At the SevenNet-l3i5 (machine-learned potential) level, MnPt2Ni9 (P-3m1, trigonal) shows a bulk modulus B_0 of 196 GPa. According to PET-OMat-S (machine-learned potential), Cd2HfTiO6 (R3) (-1% biaxial strain in the (0001) plane) has an energy difference ΔE with respect to the unstrained lattice of 2.522 meV atom⁻¹ and an average in-plane normal stress (+ tensile, − compressive) of -3.284 GPa. According to WC, Au3Ag2Cu2Al2 (P3m1) has an electronic density of states near the Fermi level (within about 0.2 eV) of 0.280 states/eV per atom. At the MACE-MPA-0 (machine-learned potential) level, In3AlP4 (P3m1) shows a cell volume per atom of 25.1 Å³ per atom. According to r²SCAN+rVV10, TaVO5 (P21/m) has a direction-averaged hole mass m_h (harmonic mean) of 2.412 m_e. At the PBE+SOC level, zinc-blende Si0.5Ge0.5 shows a total energy with respect to the Imm2 structure of 6.40 meV atom⁻¹. According to PBE, YNi4B (P6/mmm) has a unit-cell edge length a of 4.970 Å and a lattice parameter c of 6.944 Å. At the PBEsol level, a sheet of CuBr shows an electron affinity χ of 3.60 eV. At the PBE level, Fe3Co (Cmmm, orthorhombic) (-3% uniaxial deformation along [010]) shows a cell volume per atom of 11.4 Å³ per atom. According to PET-OMAD-S+D3(BJ) (machine-learned potential), kochkarite (PbBi4Te7) (P-3m1, trigonal) (under biaxial strain of -0.75% in the (0001) plane) has a cell volume per atom of 31.4 Å³ per atom. At the PBE level, TiSn3S6Se2 (Cm, monoclinic) (+2.4% (001) biaxial strain, out-of-plane dimension fixed) shows a theoretical direct band gap of 0.258 eV. At the PET-MAD-S 1.6 (machine-learned potential) level, ZrN (P6_3/mmc, hexagonal) (under biaxial strain of -1.5% in the (11-20) plane) shows a min. optical phonon freq. at Γ (imag. as negative) of 175.4 cm-1. At the r2SCAN level, cubic Si3N4 (under biaxial strain of -1.6% in the (110) plane) shows an energy difference ΔE with respect to the unstrained lattice of 11.65 meV atom⁻¹ and an average in-plane normal stress (+ tensile, − compressive) of -13.87 GPa. According to rev-vdW-DF2, h-BN (P6_3/mmc, hexagonal) (+0.8% uniaxial deformation along [1-100]) has an energy difference ΔE with respect to the unstrained lattice of 1.421 meV atom⁻¹ and a uniaxial stress (tension positive) of 6.602 GPa. At the PBE level, PbCdSSe (R3m, rhombohedral) shows a min. optical phonon freq. at Γ (imag. as negative) of 28.73 cm-1. At the PBEsol level, ordered Mg0.5Zn0.5O (Cm, monoclinic) (+1.5% (001) biaxial strain, out-of-plane dimension fixed) shows a min. optical phonon freq. at Γ (imag. as negative) of 107.9 cm-1, a relative permittivity ε_r (electronic contribution, averaged over directions) of 3.792 and a n_avg (long-wavelength limit, mean over directions) of 1.947. According to MACE-MPA-0+D3(BJ) (machine-learned potential), ScTaO4 (Cmc2_1, orthorhombic) (-1.2% uniaxial deformation along [100]) has an energy difference ΔE with respect to the unstrained lattice of 0.867 meV atom⁻¹ and a uniaxial stress (tension positive) of -1.749 GPa. According to PBE+SOC, TaW2Re (F-43m, cubic) has a cell volume per atom of 16.2 Å³ per atom. According to PBE, CdPtBr6 (R-3m, rhombohedral) has a theoretical direct band gap of 0.986 eV. At the PBE level, BaAl4Si3 (P4/mmm, tetragonal) (remark: without LO-TO splitting) shows a top zone-centre optical mode of 359 cm-1. According to PBEsol, maricite-type NaMnPO4 (under biaxial strain of -1% in the (100) plane) (remark: not the ground state) has a magnetic moment of 0.71 μB/atom. According to r2SCAN, ThZr2O6 (C2/m, monoclinic) (lattice fixed to that of ThTi2O6) has a mean distance to the closest neighbouring atom of 1.997 Å and a mean bond length between the Zr site and its 6 nearest neighbours of 2.045 Å. According to r2SCAN, TiS (F-43m) (remark: doubtful: it includes the strain energy of another functional's geometry) has a total energy with respect to the R-3m structure of 375.9 meV atom⁻¹. At the PBE level, RuNbO4 (Cmmm, orthorhombic) (under biaxial strain of -1.2% in the (001) plane) shows a unit-cell edge length a of 6.617 Å, a cell length b of 6.654 Å, a lattice parameter c of 3.097 Å, a crystal density of 6.283 g cm⁻³, a mean distance to the closest neighbouring atom of 2.012 Å and a distance from ruthenium to the closest atom in its first coordination shell of 2.026 Å.